First-principles data

- P63/mmc Ti(0001) on P63/mmc BaAgSb(10-10): r2SCAN+rVV10 with HSE06 band edges (remark: this method failed a lab check: a barrier's change between two metals on one substrate) n-type Schottky barrier height 0.520 eV, p-type Schottky barrier height -0.165 eV
- I41/amd Mo2N(100) on P63mc ZnS(10-10) [4H polytype]: r2SCAN+rVV10 with HSE06 band edges (remark: this method failed a lab check: a barrier's change between two metals on one substrate) n-type Schottky barrier height 1.72 eV, p-type Schottky barrier height 1.73 eV
- monolayer SnSe on Ga(010): r2SCAN+rVV10 with HSE06 band edges (remark: the sheet didn't stay whole; this method failed a lab check: a barrier's change between two contacts, against spectra) n-type Schottky barrier height 0.695 eV, p-type Schottky barrier height 0.850 eV
- fcc Ni(111) contact to trigonal MgBr₂(0001): r2SCAN+rVV10 with HSE06 band edges (remark: this method failed a lab check: a barrier's change between two metals on one substrate) n-type Schottky barrier height 1.19 eV, p-type Schottky barrier height 4.27 eV